Calculated properties

With DFT (PBEsol), we obtain for Sc3InN4 (R-3m) an effective mass of electrons of 0.42 mₑ.